| Compound | Symmetry | System | Method | Remark | Result |
|---|---|---|---|---|---|
| Ti3FeAl3Si2 | #189 | - | DFT (LDA) | - | density of states N(E) averaged over approximately EF ± 0.4 eV 0.753 states/eV per atom |
| Ta2VO6 | P42/mnm | Zr substituting for Ta, 1 in 8 | OFR2 | not the ground state; doubtful: it includes the strain energy of another functional's geometry | substitution energy E_sub -2.08 eV |
| TiAl2 | Cmmm | Zr substituting for Ti, 1 in 12 | rMS-RPBEl | doubtful: it includes the strain energy of another functional's geometry | substitution energy E_sub -0.16 eV |
| Cs3RbNa2As2 | #156 | - | DFT (r2SCAN) | - | lattice constant a 5.437 angstrom; lattice parameter c 12.36 angstrom; density ρ 3.569 g/cm3; average nearest-neighbor distance ⟨dNN⟩ 3.416 angstrom; separation of the closest pair of atoms 3.139 angstrom |
| CaYCuTe3 | #63 | Zn dopant on a Cu site, 1 in 6 | DFT (r2SCAN) | - | lattice constant a 4.245 angstrom; unit-cell edge length b 14.27 angstrom; lattice parameter c 11.41 angstrom; average of the 4 shortest interatomic distances from the doping site 2.650 angstrom; relative variation of the volume per atom 0.474 % |
| Ga3AlSe4 | P3m1 | Bi substituting for Se (site 5 of 8), 1 in 24 | DFT (LDA) | doubtful: it includes the strain energy of another functional's geometry | substitution energy E_sub 2.18 eV |
| Co3Ga | #139 | (100) slab, 5.4 Å film | PET-OMat-S (machine-learned potential) | - | surface energy γ 2.03 J m⁻² |
| SrCa2Zn3 | #123 | (101) slab, 10.5 Å film | DFT (PBEsol) | - | surface energy γ 0.80 J m⁻² |
| ScIn2AlN4 | R3m | Hg substituting for Al, 1 in 4 | DFT (r2SCAN) | - | calculated widest DOS gap near the Fermi level EF 0.856 eV; calculated highest occupied to lowest unoccupied eigenvalue gap 0.000 eV |
| InGa3P3Sb | #156 | (11-20) slab, 4.0 Å film | mBEEF | - | valence band maximum below the vacuum level 5.86 eV |
| NbVS5 | #11 | W dopant on a vanadium site, 1 in 4 | PET-OMat-S (machine-learned potential) | doubtful: it includes the strain energy of another functional's geometry | substitution energy E_sub 0.65 eV |
| FrNa2Bi | #59 | - | r2SCAN+D3(BJ)-ATM+SOC | - | ΔHf -0.49 eV per atom |
| CdSn5Se6 | #12 | (010) slab, 12.5 Å film | DFT (PBEsol) | - | surface energy γ 0.33 J m⁻² |
| CaMnF6 | #148 | - | DFT (r2SCAN) | - | largest local magnetic moment (spin contribution) 2.568 Bohr magnetons |
| U4N4ICl3 | #107 | - | DFT (PBEsol) | doubtful: the cell and its end members may not have kept one structure | mixing energy relative to UNCl and UNI in the P4/nmm structure 12.01 meV per atom |
| Mg4Pd3Au | #166 | neutral vacant Mg site (14-fold site), 32-atom cell, from the pure elements | DFT (PBEsol) | - | formation energy 2.51 eV |
| lithium niobate-type magnesium titanium trioxide | - | Ru dopant on a Ti site, 1 in 8 | MGGAC | - | total spin moment ms of the cell 2.01 Bohr magnetons |
| CaLaZnIn | #216 | Ga dopant on an In site, 1 in 8 | hybrid DFT (HSE06) | - | density of states N(E) averaged over approximately EF ± 0.4 eV 0.443 states/eV per atom |
| La2Rh3ZnP4 | #115 | In dopant on a Zn site, 1 in 4 | r2SCAN+SOC | - | density of states N(E) averaged over approximately EF ± 0.4 eV 0.343 states/eV per atom |
| La3Rh2In3 | #2 | neutral vacant La site (14-fold site), 32-atom cell, from the pure elements | hybrid DFT (HSE06) | doubtful: it includes the strain energy of another functional's geometry | formation energy 2.79 eV |
| SrY2Ni4Ga2 | #12 | (010) slab, 4.1 Å film | DFT (r2SCAN) | - | density of states N(E) averaged over approximately EF ± 0.2 eV 0.570 states/eV per atom |
| MgAl2Se4 | #82 | - | EV93 | - | calculated widest DOS gap near the Fermi level EF 3.395 eV; calculated highest occupied to lowest unoccupied eigenvalue gap 3.395 eV |
| SrLa2SnO6 | #14 | Al dopant on a Sn site, 1 in 4 | DFT (PBEsol) | - | substitution energy E_sub -1.32 eV |
| Sr5As3 | #193 | Zr dopant on a Sr site (14-fold site), 1 in 30 | hybrid DFT (HSE06) | - | density of states N(E) averaged over approximately EF ± 0.4 eV 0.254 states/eV per atom |